First-principles data

crystal, space group, system, theory, result
hexagonal NbMoGaC, P6_3mc, spin-orbit: if heavy, r2SCAN, "ω_log (r2SCAN, with any SOC correction) 24.0 meV; defect-free London length λL calculated with r2SCAN, including the spin-orbit correction if any 58 nm; ξ_clean (r²SCAN, incl. spin-orbit coupling correction, if any) 41 nm; relative width of the superconducting gap distribution on the Fermi surface in r2SCAN, with any spin-orbit coupling correction 57 %; λ⟨ω²⟩ (r2SCAN, with any SOC correction) 1071 meV²"
BaZnIn, Pnma, spin-orbit: if heavy, r2SCAN, "ω_log (r2SCAN, with any SOC correction) 7.7 meV; defect-free London length λL calculated with r2SCAN, including the spin-orbit correction if any 82 nm; ξ_clean (r²SCAN, incl. spin-orbit coupling correction, if any) 90 nm; relative width of the superconducting gap distribution on the Fermi surface in r2SCAN, with any spin-orbit coupling correction 27 %; λ⟨ω²⟩ (r2SCAN, with any SOC correction) 70 meV²; depairing current density Jd of the defect-free crystal 16.8 MA/cm²"
hexagonal ScZr7, P-6m2, spin-orbit: if heavy, r2SCAN, "ω_log (r2SCAN, with any SOC correction) 14.6 meV; defect-free London length λL calculated with r2SCAN, including the spin-orbit correction if any 67 nm; ξ_clean (r²SCAN, incl. spin-orbit coupling correction, if any) 2027 nm; λ⟨ω²⟩ (r2SCAN, with any SOC correction) 102 meV²"
tetragonal ordered ScMg0.5Zn1.5, P4/mmm, spin-orbit: if heavy, r2SCAN, "ω_log (r2SCAN, with any SOC correction) 13.9 meV; λ⟨ω²⟩ (r2SCAN, with any SOC correction) 106 meV²"
orthorhombic Sr2ZnGeSi2, Pmm2, spin-orbit: if heavy, r2SCAN, "ω_log (r2SCAN, with any SOC correction) 14.3 meV; defect-free London length λL calculated with r2SCAN, including the spin-orbit correction if any 69 nm; ξ_clean (r²SCAN, incl. spin-orbit coupling correction, if any) 325 nm; relative width of the superconducting gap distribution on the Fermi surface in r2SCAN, with any spin-orbit coupling correction 62 %; λ⟨ω²⟩ (r2SCAN, with any SOC correction) 212 meV²"
D022 TiAl3, -, spin-orbit: if heavy, r2SCAN, "ω_log (r2SCAN, with any SOC correction) 30.7 meV; λ⟨ω²⟩ (r2SCAN, with any SOC correction) 192 meV²"
rhombohedral Zr4BN3, R-3m, spin-orbit: if heavy, r2SCAN, "ω_log (r2SCAN, with any SOC correction) 27.7 meV; defect-free London length λL calculated with r2SCAN, including the spin-orbit correction if any 53 nm; ξ_clean (r²SCAN, incl. spin-orbit coupling correction, if any) 49 nm; relative width of the superconducting gap distribution on the Fermi surface in r2SCAN, with any spin-orbit coupling correction 77 %; λ⟨ω²⟩ (r2SCAN, with any SOC correction) 1039 meV²"
ScRhGa3, Pnma, spin-orbit: if heavy, r2SCAN, "ω_log (r2SCAN, with any SOC correction) 12.0 meV; defect-free London length λL calculated with r2SCAN, including the spin-orbit correction if any 70 nm; ξ_clean (r²SCAN, incl. spin-orbit coupling correction, if any) 558 nm; λ⟨ω²⟩ (r2SCAN, with any SOC correction) 115 meV²"
trigonal Sc2TiN3, P-3m1, spin-orbit: if heavy, r2SCAN, "ω_log (r2SCAN, with any SOC correction) 40.0 meV; defect-free London length λL calculated with r2SCAN, including the spin-orbit correction if any 53 nm; ξ_clean (r²SCAN, incl. spin-orbit coupling correction, if any) 1668 nm; λ⟨ω²⟩ (r2SCAN, with any SOC correction) 822 meV²; thermodynamic critical field Hc at 0 K 3 mT"
orthorhombic Tc2Si, Pnma, spin-orbit: if heavy, r2SCAN, "ω_log (r2SCAN, with any SOC correction) 15.3 meV; defect-free London length λL calculated with r2SCAN, including the spin-orbit correction if any 78 nm; ξ_clean (r²SCAN, incl. spin-orbit coupling correction, if any) 28 nm; relative width of the superconducting gap distribution on the Fermi surface in r2SCAN, with any spin-orbit coupling correction 27 %; λ⟨ω²⟩ (r2SCAN, with any SOC correction) 341 meV²"
monoclinic MoGeAs, C2/m, spin-orbit: if heavy, r2SCAN, "ω_log (r2SCAN, with any SOC correction) 20.6 meV; λ⟨ω²⟩ (r2SCAN, with any SOC correction) 81 meV²"
hexagonal Hf2TaB6, P6/mmm, -, "Eliashberg theory (on r2SCAN's linear response, with PBEsol's spin-orbit correction)", "ω_log (r2SCAN, with any SOC correction) 32.0 meV"
Ti4GaAl5, P4/m, spin-orbit: if heavy, r2SCAN, "ω_log (r2SCAN, with any SOC correction) 25.7 meV; λ⟨ω²⟩ (r2SCAN, with any SOC correction) 230 meV²"
rhombohedral Sc4S3, R-3m, spin-orbit: if heavy, r2SCAN, "ω_log (r2SCAN, with any SOC correction) 19.2 meV; defect-free London length λL calculated with r2SCAN, including the spin-orbit correction if any 93 nm; ξ_clean (r²SCAN, incl. spin-orbit coupling correction, if any) 2009 nm; λ⟨ω²⟩ (r2SCAN, with any SOC correction) 196 meV²; thermodynamic critical field Hc at 0 K 1 mT"
rhombohedral Ru4Rh5, R-3m, spin-orbit: if heavy, r2SCAN, "ω_log (r2SCAN, with any SOC correction) 21.9 meV; defect-free London length λL calculated with r2SCAN, including the spin-orbit correction if any 31 nm; ξ_clean (r²SCAN, incl. spin-orbit coupling correction, if any) 547 nm; relative width of the superconducting gap distribution on the Fermi surface in r2SCAN, with any spin-orbit coupling correction 39 %; λ⟨ω²⟩ (r2SCAN, with any SOC correction) 234 meV²"
rock-salt ScS, Fm-3m, spin-orbit: if heavy, r2SCAN, "ω_log (r2SCAN, with any SOC correction) 16.2 meV; defect-free London length λL calculated with r2SCAN, including the spin-orbit correction if any 40 nm; ξ_clean (r²SCAN, incl. spin-orbit coupling correction, if any) 66 nm; relative width of the superconducting gap distribution on the Fermi surface in r2SCAN, with any spin-orbit coupling correction 54 %; λ⟨ω²⟩ (r2SCAN, with any SOC correction) 324 meV²; thermodynamic critical field Hc at 0 K 94 mT"